Simulation summary

Compound  Symmetry  Functional  Remark  Result  experiment
Ba$_{2}$Ca$_{2}$SbBiS  #107  HSE06  doubtful  hole conductivity effective mass (directional harmonic mean) 0.262 m₀  -
CIN  #160  HSE06+D3  -  lattice constant a 7.071 Å; lattice constant c 5.861 Å; mass per unit volume 3.002 g/cm³; mean NN distance 1.439 Å  a = 6.87, c = 6.02 Å (hexagonal)